Compound; Space group; System; Theory; Remark; E_surf [J/m2]
MnFeSi; P-62m, no. 189; (10-10) face, 21.8 Å thin film; HSEsol; doubtful: it includes the strain energy of another functional's geometry; 2.21
HgZn2S3; Imm2; (100) surface, 5.8 Å film; r2SCAN; -; 0.45